formula	case	theory	remark	result
clean W(110) surface	surface W atom (bonded to 10 W, and to N of the adsorbate; 0.1 Å above the adsorbate-free surface's top heavy atom) beside intact adsorbed SiMe3(NEt2), coverage = 0.88/nm2	r2SCAN+rVV10	-	shortest W–W bond length 2.73 angstrom; length of the longest tungsten–tungsten bond 3.21 angstrom; d(W–N_ads) 2.58 angstrom
amorphous gallium zinc oxide with an atomic Ga:Zn ratio of 5:1	O atom (bonded to 3 Ga; 2.97 Å from the defect) at interstitial H (charge -1; as H on metal; nearest metals Ga at 1.5 Å, Zn at 2.2 Å, Ga at 2.7 Å, Ga at 3.0 Å and Ga at 3.3 Å)	LAK on r2SCAN geometries	such values missed their lab check; a learned potential made the glass; usually not the lowest form at this charge; includes a lasting rearrangement of the glass	electric quadrupole coupling constant C_Q of the O-17 nucleus 3.81 MHz
gallium arsenide	osmium substituting for gallium, charge 0, spin 1/2, about C3v symmetry, nucleus: Ga with 4 As at 2.45 Å, 7.96 Å from the atom with the most spin, mean of 3 alike	PBEsol on HSE06 geometries	sensitive to the k-mesh; rough, as it's sensitive to the k-mesh; the isotropic part lacks core polarization	isotropic hyperfine parameter a(⁶⁹Ga) 46.5 MHz; ⁶⁹Ga anisotropic hyperfine parameter b (A∥ = a + 2b) 1.09 MHz
amorphous indium zinc oxide with an atomic In:Zn ratio of 1:2	Zn atom (bonded to 4 O; 3.87 Å from the defect) at an O vacancy holding two H (charge +2; as one H on metal and a hydroxyl; the missing O was bonded to 1 In and 3 Zn; nearest metals Zn at 1.7 Å, In at 1.9 Å, Zn at 2.2 Å, Zn at 2.7 Å and In at 3.3 Å)	r²SCAN	such values missed their lab check; a learned potential made the glass; the sign means little, as η is near 1	⁶⁷Zn quadrupolar coupling constant C_Q -13.3 MHz; electric field gradient asymmetry parameter 0.97